DFT results

DFT-r2SCAN run on dysprosium monosulfide (#194) finished: ρ_calc = 7.69 g/cm³, decomposition energy (negative if stable) = 14 meV/atom, total density of states (TDOS) at EF = 0.34 per eV per atom
r2SCAN+rVV10, against HSE06's band edges run on fluoranil (#14), gallium at the carbon position finished: donor ionization energy ΔED from the conduction band edge = 1.78 eV, deepest defect transition level, from the nearer of the VBM and CBM = 0.95 eV
DFT-r2SCAN run on beta-boric oxide finished: modulus of rigidity = 171 GPa, E = 386 GPa; vs lab value: B2O3 (amorphous): shear modulus = 7 GPa, Young's modulus = 17.4 GPa (293 K)
RPBE run on fcc iron (1 1 1) (#225) finished: RPBE adsorption energy of H = -0.593 eV
DFT-r2SCAN run on ZnAs2 (P21/c) finished: modulus of rigidity = 35 GPa, E = 87 GPa
DFT-r2SCAN run on Cu7Ge (P-6m2), (10-10) surface (remark: on the Cu side of (10−10), next to Cu) finished: Ea(H2(g) dissociative adsorption, r2SCAN) = 0.4 eV, dissociation barrier of adsorbed H2 (r2SCAN) = 0.47 eV, energy of the H2 dissociation transition state with the r2SCAN functional = 0.40 eV, r2SCAN energy of H2 fragments coadsorbed on neighboring sites = -0.54 eV
r2SCAN+rVV10 run on rock-salt calcium sulphide finished: magnetic moment = 0.00 Bohr magnetons per atom
DFT-r2SCAN run on ScZr2Si2 (2 0 1) (#127) finished: WF = 4.03 eV
DFT-r2SCAN run on La2O3 (R-3) finished: ρ_calc = 5.86 g/cm³, atomization energy per atom = 6.93 eV per atom; vs lab value: La2O3 (P-3m1): density = 6.51 g/cm³ (theoretical full density), cohesive energy = 7.052 eV per atom (heats of formation)
the study of a defect (r2SCAN, against HSE06's band edges) run on ordered Mg0.25Zn0.75O (#8), gallium at the zinc position finished: ΔHf of the defect at EF = E_VBM + Eg/2 in its most favorable growth limit = -1.16 eV
DFT-r2SCAN run on Ca2Ni3Si5 (#72) finished: ρ_calc = 4.35 g/cm³, decomposition energy (negative if stable) = -1 meV/atom, atomization energy per atom = 4.74 eV per atom, total density of states (TDOS) at EF = 0.33 per eV per atom
DFT-r2SCAN run on LiNb2CS2 (0001) (#156) finished: surface energy = 0.83 J/m²
DFT-r2SCAN run on Ca3Cu2Al7 (R-3m), (11-26) surface finished: WF = 3.55 eV
DFT-r2SCAN run on Cu6ZrO8 (Fm-3m), (331) surface finished: surface energy = 1.02 J/m²
DFT-r2SCAN run on Lu5Si3N (0001) (#193) finished: WF = 2.88 eV
DFT-r2SCAN run on LuScRh2 (Fm-3m) finished: formation energy = -1.03 eV per atom